DFT results

We ran optPBE-vdW on U4Te3O4 (I4/mmm) (+4.5% uniaxial strain along [001]) and found that its maximum local spin moment is 2.488 Bohr magnetons.